DFT results

gas-phase reaction MoO2Br2 + SiCl(OSiH3)3 → MoO2BrCl + SiBr(OSiH3)3, second reactant: a molecular model of a chloride; surface modeled: silica by transition-state theory with Eckart tunneling on r2SCAN-D4//ωB97X-D3(BJ) (remark: not checked against measurements) → log10 of the rate constant in cm³ molecule⁻¹ s⁻¹ (100 °C, high-pressure limit) -34.1, log10 of the rate constant in cm³ molecule⁻¹ s⁻¹ (200 °C, high-pressure limit) -30.5, log10 of the rate constant in cm³ molecule⁻¹ s⁻¹ (300 °C, high-pressure limit) -28.1, log10 of the rate constant in cm³ molecule⁻¹ s⁻¹ (400 °C, high-pressure limit) -26.4